Calculated properties

Li2AgBiCl6 in R3, rhombohedral, Bi_Li⁰ center (site 2 of 2), supercell of 30 atoms
functional: r2SCAN
calculated largest spacing between adjacent energy levels near the Fermi level: 2.381 eV
calculated HOMO-LUMO gap: 2.381 eV

BaSiO3 in R-3m
functional: r2SCAN+rVV10+SOC
calculated largest spacing between adjacent energy levels near the Fermi level: 4.438 eV
calculated HOMO-LUMO gap: 4.438 eV

hexagonal InGaO3 in P6_3/mmc, hexagonal
functional: HSE06
calculated largest spacing between adjacent energy levels near the Fermi level: 3.312 eV
calculated HOMO-LUMO gap: 3.312 eV
experiment: InGaO3 (β-Ga2O3 type, C2/m): band gap 3.3 eV (approximate)

Cu2GaAlS2Se2 in C2
functional: HSE06
calculated largest spacing between adjacent energy levels near the Fermi level: 2.177 eV
calculated HOMO-LUMO gap: 2.177 eV